Simulation summary

formula	case	method	remark	result
α-cristobalite SiO2(101) with a single-silanol density of 4.9 nm⁻²	reaction OH* + NH3 → NH2* + H2O (surface group's replacement), in-plane supercell area of 1.63 nm²	HSE06-D3(BJ)//r2SCAN+rVV10 with a CCSD(T) cluster correction	not checked against measurements; a higher saddle may lie on the way	activation barrier (from the adsorbed state) 1.90 eV; transition-state energy (relative to the separated reactants) 1.20 eV; reverse barrier (from the adsorbed products) 1.44 eV
otherwise H-covered Ge(110)	reaction SnH3* + H* → SnH2* + H2(g) (elimination from an adsorbed fragment; the group's H leaves with the other site's H) at two bonded surface atoms (Ge-SnH3 and Ge-H), 1.36 nm² cell	r2SCAN+rVV10	not checked against measurements	activation barrier 1.48 eV; reverse barrier (from the adsorbed products) 0.33 eV